When orthorhombic Ir2RhV (space group Ama2) is calculated with r2SCAN meta-GGA, the reflectivity at 450 nm is 71 %, the reflectivity at 550 nm is 68 %, the reflectivity at 633 nm is 67 % and the reflectivity at 650 nm is 66 %.
We ran r2SCAN meta-GGA on tetragonal AgPaSbN (space group P4/nmm) and found that its reflectivity at 450 nm is 52 %, its reflectivity at 550 nm is 51 %, its reflectivity at 633 nm is 52 % and its reflectivity at 650 nm is 51 %.
When orthorhombic AlTa3B4 (space group Pmmm) is calculated with r2SCAN meta-GGA, the reflectivity at 450 nm is 54 %, the reflectivity at 550 nm is 52 %, the reflectivity at 633 nm is 51 % and the reflectivity at 650 nm is 50 %.
When trigonal GaLaSi2 (space group P-3m1) is calculated with r2SCAN meta-GGA, the reflectivity at 450 nm is 51 %, the reflectivity at 550 nm is 47 %, the reflectivity at 633 nm is 50 % and the reflectivity at 650 nm is 52 %.
When Sc4PdAl3 (space group P4/mmm) is calculated with r2SCAN meta-GGA, the reflectivity at 450 nm is 51 %, the reflectivity at 550 nm is 57 %, the reflectivity at 633 nm is 60 % and the reflectivity at 650 nm is 60 %.
We ran r²SCAN+rVV10 on Hg4Br (space group C2/m) and found that its reflectivity at 450 nm is 48 %, its reflectivity at 550 nm is 44 %, its reflectivity at 633 nm is 44 % and its reflectivity at 650 nm is 45 %.
When monoclinic NiTeSe (space group Cm) is calculated with r²SCAN+rVV10, the reflectivity at 450 nm is 54 %, the reflectivity at 550 nm is 58 %, the reflectivity at 633 nm is 59 % and the reflectivity at 650 nm is 59 %.
When tetragonal ordered Mg0.5Zn0.5Ru (space group P4mm) is calculated with r2SCAN meta-GGA, the reflectivity at 450 nm is 61 %, the reflectivity at 550 nm is 63 %, the reflectivity at 633 nm is 66 % and the reflectivity at 650 nm is 66 %.
When orthorhombic ZrSc2La (space group Pmmm) is calculated with r2SCAN meta-GGA, the reflectivity at 450 nm is 55 %, the reflectivity at 550 nm is 56 %, the reflectivity at 633 nm is 60 % and the reflectivity at 650 nm is 60 %.
When orthorhombic VCr2MnO8 (space group Cmmm) is calculated with r²SCAN+U, the reflectivity at 450 nm is 31 %, the reflectivity at 550 nm is 22 %, the reflectivity at 633 nm is 26 % and the reflectivity at 650 nm is 27 %.
When MgRhPd6 (space group P4/mmm) is calculated with r2SCAN meta-GGA, the reflectivity at 450 nm is 64 %, the reflectivity at 550 nm is 67 %, the reflectivity at 633 nm is 70 % and the reflectivity at 650 nm is 70 %.
We ran r2SCAN meta-GGA on hexagonal Mg2SbN (space group P63/mmc) and found that its reflectivity at 450 nm is 41 %, its reflectivity at 550 nm is 54 %, its reflectivity at 633 nm is 47 % and its reflectivity at 650 nm is 42 %.